Calculated properties

Formula & Space group & System & Method & E$_{strained}$ − E$_{unstrained}$ [meV per atom] & ⟨σ$_{∥}$⟩ (tension positive) [GPa] \\
\hline
LiCa2AgCl6 & R3 & +1% biaxial strain in the (0001) plane & PET-MAD-S 1.6 (machine-learned potential) & 0.729 & 0.447 \\